Computed values

Crystal	Space group	System	Method	Distance of the cerium atom from its nominal lattice position [Å]
MgO	Fm-3m	Ce on Mg's site, charge +2	r2SCAN meta-GGA	0.00